DFT results

With r2SCAN, we obtain for ScSi3 in Cmcm a ħΩ_p of 5.4 eV, a root mean square electron velocity on the Fermi surface of 0.78 ×10⁶ m/s, an ω_log of 25 meV, an α²F(ω)/ω-weighted RMS phonon energy of 28 meV, an Eliashberg function moment 2∫ω α²F(ω) dω of 390 meV² and a phonon energy at which the cumulative electron-phonon coupling λ(ω) reaches half its total of 25 meV.